## monoclinic HfZrN2Se [C2/m, monoclinic]
r2SCAN+D3(BJ)+SOC results
alloy formation enthalpy from the P-3m1 parent compounds Hf2N2Se and Zr2N2Se: 0.193 meV per atom